At the MACE-MPA-0 (machine-learned potential) level, NaCrO2 (C2/m) (ε_biax = -3% in the (001) plane) (remark: doubtful) shows a ΔE vs. the undeformed cell of 20.54 meV/atom and a half-trace of the in-plane stress tensor (compression negative) of -10.77 GPa.